Computed values

crystal & symmetry & case & functional & remark & result & lab value \\
\hline
AlInAsSb & No. 160 & (11-20) slab, 6.5 Å thick film & PBEsol & doubtful: the gap is so narrow that the bands may be crossed or inverted & calculated smallest direct gap 0.213 eV & - \\
Ge5Sn2C5 & Pm & - & PET-OMat-S (machine-learned potential) & - & energy of formation 0.7 eV per atom & - \\
B11 CuTi & - & (001) slab, 17.5 Å thick film & PBE & - & density of states within about 0.2 eV of the Fermi level 0.932 states/eV per atom & - \\
ZnScInO₄ & No. 160 & - & SevenNet-0 (machine-learned potential) & - & lowest optical phonon at the zone centre (negative if imaginary) 77.57 cm⁻¹ & - \\
CsCl-type PbLi & - & (110) slab, 9.9 Å thick film & PBE+D3 & doubtful: it includes the strain energy of another functional's geometry & surface energy 0.7 J/m² & - \\
wurtzite CdO & - & (11-20) slab, 3.6 Å thick film & PBE+D3 & doubtful: it includes the strain energy of another functional's geometry & surface energy 0.9 J/m² & CdO (Fm-3m): mean surface energy 0.5 J/m² (rough surface enthalpy from heat of dissolution of powder, heat of solution calorimetry) \\
Cu₂Co & No. 139 & - & PET-OMat-S (machine-learned potential) & without LO-TO splitting & top optical phonon 241 cm⁻¹ & - \\
HfSn & P213 & (001) surface, 11.2 Å film & PBEsol & - & surface energy 1.3 J/m² & - \\
Zn₂Cs₂B₂AsP₃O₁₆ & No. 1 & - & LDA & doubtful & hole mass (harmonic mean over directions) 5.657 m_e & - \\
SnCu₄N₄ & No. 215 & carbon substitutional on nitrogen, 6.25% C substitution & PBE & - & lattice constant a 4.810 Å; mean distance from the doped site to its 5 nearest neighbours 2.051 Å; change in volume per atom 0.124 % & - \\
NbWSe3S & Cm & - & PBE+D3(BJ) & - & density 7.684 g/cm³; mean distance to the nearest neighbour 2.491 Å; lattice constant a 11.53 Å; lattice constant b 6.638 Å; lattice constant c 7.240 Å; β of the conventional cell 121.6 ° & - \\
Pb₄Cs₄BrCl₁₁ & No. 6 & - & PET-OMAD-S+D3(BJ) (machine-learned potential) & - & volume 31 Å³ per atom & - \\
TiGeO₄ & No. 65 & (100) slab, 6.4 Å thick film & RPBE & - & ionization potential 7.6 eV & - \\
Al₆WTi & No. 12 & neutral titanium-on-aluminum antisite (next to 8 Al, 2 Ti and 2 W), 24-atom simulation cell, with respect to the elemental phases & PBEsol & - & defect formation energy 0.0 eV & - \\
HfTiSi2 & Pmn21 & (100) surface, 7.4 Å film & r2SCAN & doubtful: it includes the strain energy of another functional's geometry & surface energy 2.0 J/m² & - \\
CdNa₂Si & No. 216 & (110) slab, 7.4 Å thick film & r2SCAN & - & surface energy 0.5 J/m² & - \\
BaHCl & P4/nmm & - & PBE+D3 & doubtful: it includes the strain energy of another functional's geometry & energy of formation -1.8 eV per atom & - \\
Al₃CuTi & No. 156 & - & PBEsol & - & volume 16 Å³ per atom & - \\
TiZrHfPb₃O₉ & No. 8 & - & PBE & - & density 8.483 g/cm³; mean distance to the nearest neighbour 2.083 Å; lattice constant a 10.24 Å; lattice constant b 5.803 Å; lattice constant c 7.137 Å; β of the conventional cell 90.34 ° & - \\
α-Fe & - & (111) slab, 4.9 Å thick film & LDA & - & net moment 2.6 μB per atom & - \\
AlBP2 & P3m1 & (11-20) surface, 13.9 Å film & HSE06@PBE & - & ionization potential 5.0 eV & - \\
ordered Ga₀.₂Al₀.₈As & No. 44 & - & PET-OMat-S+D3(BJ) (machine-learned potential) & - & bulk modulus 72 GPa & - \\
Tl₂Au & No. 140 & (101) slab, 6.7 Å thick film & PBEsol & - & surface energy 0.5 J/m² & - \\
AuZr2 & I4/mmm & (001) surface, 22.8 Å film & SevenNet-l3i5 (machine-learned potential) & - & surface energy 1.7 J/m² & - \\
Ga3P2As & P3m1 & (11-20) surface, 3.9 Å film & PBEsol+D3 & doubtful: it includes the strain energy of another functional's geometry & surface energy 0.8 J/m² & - \\
Ti2Si3C5 & P3m1 & V substituting for Ti (site 1 of 2), 1 in 6 & r2SCAN & - & substitution energy 0.9 eV & - \\
SnTiS₂Se₂ & - & isolated sheet & r2SCAN & doubtful & work function 6.0 eV & - \\
AlSc₂N₃ & No. 71 & - & MACE-MPA-0 (machine-learned potential) & - & volume 11 Å³ per atom & - \\
Ni3Sn-type InTi₃ & - & - & PBEsol & - & lattice constant a 5.834 Å; lattice constant c 4.733 Å & a = 5.92 Å (D0_19 (Ni3Sn type), 298 K, X-ray diffraction) \\
Ni₂CoSi₆ & No. 164 & (10-10) slab, 13.2 Å thick film & PBE & - & surface energy 1.5 J/m² & - \\
ZrHf₃Ge₂Si₆ & No. 5 & - & PBE & doubtful: it includes the strain energy of another functional's geometry & energy of formation -0.5 eV per atom & - \\
V2MnFe & P4/mmm & - & LDA & - & net moment 0.1 μB per atom & - \\